crystal & symmetry & system & method & result \\
\hline
tetragonal GdO$_{2}$ & P4$_{2}$/mnm & - & DFT-PBEsol & calculated density 6.911 g/cm³; mean distance to the closest neighbouring atom 2.218 Å; lattice constant a 5.054 Å; cell parameter along the c axis 3.561 Å; shortest interatomic distance involving Gd 2.218 Å \\
tetragonal Rb$_{2}$TlScCl$_{6}$ & P4/mmm & in the unit cell of Cs$_{2}$TlScCl$_{6}$ & DFT-PBEsol & D(E) averaged from about 0.2 eV below to about 0.2 eV above E$_{F}$ 0.152 states/eV per atom \\